Calculated properties

gas-phase ion-pair formation e⁻ + Fe(OH)(Me-amd) → Fe(OH)⁺ + Me-amd⁻ + e⁻, Me-amd: N,N'-dimethylacetamidinato by ωB97M-V//ωB97X-D3(BJ) (remark: not checked against measurements) -> thermochemical threshold at 0 K 9.93 eV
Sb_Ru defect 0.2 Å beneath the CsCl-type RuSi(110) surface with mixed Ru/Si termination, Sb relaxes off the site by rev-vdW-DF2 (remark: this method missed its lab check on pure metals; metastable, as the impurity lies lower away from the site) -> substitution energy of Sb for Ru (Sb referenced to gas-phase SbH₃ minus 3/2 H₂, Ru to solid Ru) -0.28 eV, energy change on moving the impurity to this site from an equivalent site 4.2 Å below the surface -4.25 eV
dissociation of adsorbed Al(CH₃CH(CH₂)CH₃)2Cl into adsorbed Al(CH₃CH(CH₂)CH₃)Cl and CH₃CH(CH₂)CH₃ on Al-terminated Al₃Ta(110) by r2SCAN+rVV10//rev-vdW-DF2 (remark: this method puts whole depositions too far uphill; a pose with a barely broken bond is lower) -> reaction energy E_rxn, non-interacting separate adsorbates 0.24 eV
α-quartz SiO₂ (P3₂21), P replacing Si complexed with N replacing O (P_Si–N_O), charge +1, spin 1/2, about C1 symmetry, nucleus: N with 1 P at 1.62 Å and 1 Si at 1.75 Å, part of the defect and with the most spin by r2SCAN on HSE06 geometries (remark: the sign means little, as η is near 1) -> C_Q(¹⁴N) 4.99 MHz
gas-phase reaction SiMe3(NiPr2) → SiHMe3 + iPrN=CMe2 by ωB97M(2)//PBE0-D3(BJ) (remark: not checked against measurements) -> heat of reaction at 298 K (ΔH, negative if exothermic) 112.2 kJ/mol
a free-standing (001) film of 12 cation layers cut from polar orthorhombic (Pca21) Hf0.5Zr0.5O2, polar axis c, Hf and Zr in alternate planes, with 2 H2O taken up on each face and 1 × (H⁺ taken off on the positive face and H⁺ added on the negative face) per 26 Å² cell by r2SCAN+rVV10 (remark: not checked against measurements; sensitive to the arrangement of H; the k-mesh can miss a band edge) -> E_ea relative to the bulk conduction-band edge (positively polarised face) 1.66 eV, electron affinity from the bulk CBM at the negative polar surface 0.65 eV
aqueous conversion of [TaCl2(OH)3(H2O)] (octahedral, singlet) to [TaOCl2(OH)(H2O)2] (octahedral, singlet), balanced by liquid water by LC-ωPBE-D3(BJ)/SMD//B3LYP-D4 with no outer waters (remark: not checked against measurements) -> ΔG°(25 °C) 11.5 kJ/mol
gaseous N-methylmethanimine (MeNCH2), N atom (bonded to 2 C), isolated molecule by r2SCAN on r2SCAN+rVV10 geometries -> Q_Bader of N (ground state) -1.22 e, q_Bader(N) with the core hole (hole charge included) -1.08 e
amorphous InGaZnO4 of low density (4.75 g/cm³), Ga atom (bonded to 4 O; 2.74 Å from the defect) at an O vacancy (charge +2; the missing O was bonded to 2 In and 1 Ga; nearest metals In at 1.9 Å, In at 2.5 Å, Ga at 2.7 Å, Ga at 3.4 Å and In at 3.8 Å) by DFT (r2SCAN) (remark: such values missed their lab check; a learned potential made the glass) -> quadrupole interaction constant C_Q of the ⁷¹Ga nucleus -24.1 MHz, quadrupole asymmetry parameter η 0.39
monoclinic HfO2 (P21/c), interstitial Ta, net spin 1 μB at charge +4 and 0 μB at charge +3 by HISS (remark: the spin is unsure; an unsure charge correction; such values missed their lab check) -> emission bandwidth at 0 K for electron capture by a center of charge +4 0.49 eV
SiO2 on Si(001) (model 2), Si dangling bond (backed by three Si, a model of the Pb1 centre) near the interface, 1.1 Å into the Si from interface 2 by hybrid DFT (HSE06) (remark: one site in one model; this method failed its lab check) -> Fermi level above the amorphous SiO₂ VBM at which charge states 0 and -1 have equal formation energy 4.85 eV, trap level (0/-1) below E_C of a-SiO₂ 2.62 eV
near-interface oxygen vacancy at SiO₂/4H-SiC(112̄0), 4.9 Å into the amorphous SiO2 from interface 1, at a site bonded to 2 Si by hybrid DFT (HSE06) (remark: one site in one model; a metastable level; this method missed its lab check) -> ε(+1/0) − E_VBM, 4H-SiC 0.63 eV, (+1/0) level below E_C of 4H-SiC 2.50 eV, Fermi level above the amorphous SiO₂ VBM at which charge states +1 and 0 have equal formation energy 2.93 eV, trap level (+1/0) below E_C of a-SiO₂ 4.54 eV
2H-MoS₂, Sb replacing Mo (Sb_Mo) by G0W0 from r2SCAN + r2SCAN+rVV10 relaxation energies (remark: not converged with the cell's size; not checked against measurements) -> (0/−) defect level above the top of the valence band 0.30 eV
Al3 Nb1 (I4/mmm), D022 structure by DFT (PBEsol) -> lattice parameter a 3.825 Å, unit cell dimension c 8.571 Å
a-In-W-O with an In:W atomic ratio of 14:1 by DFT (r2SCAN) (remark: a learned potential made the glass; not checked against measurements) -> average Bader charge of In 1.94 e, average Bader charge of W 3.09 e, average Bader charge of O -1.26 e
fluorinated β-Ga2O3(010), with 2.9 terminal F and 8.7 bridging F per nm², etch step *GaF2 + HF(g) → *GaF2-F + H (on 1 F) (HF splitting its H-F bond), at a site with one Ga that starts bonded to F at 1.75, F at 1.99, O at 1.87, O at 1.87 and O at 2.05 Å, 1.37 nm² cell by r2SCAN+rVV10 (remark: the surface is metastable, as it has a lower form) -> slab HOMO energy vs. vacuum before the reaction step -8.95 eV, E_LUMO − E_vac of the slab before reaction -5.68 eV